First-principles data

r2SCAN+rVV10 gives HBr/Cu2O(111) (0.8 molecules nm⁻² adsorbed on the clean surface) (lateral cell area of 1.24 nm²) (remark: a rebuilt layer, which a real surface needn't reach; from a provisional projection; its electronic state is in doubt) a mean ICOHP of the intact back bonds to Cu, O before the modification (lifted surface Cu bonded to 1 Br of the added atoms) of -2.32 eV and a mean ICOHP of the intact back bonds to Cu, O after the modification (lifted surface Cu bonded to 1 Br of the added atoms) of -1.52 eV.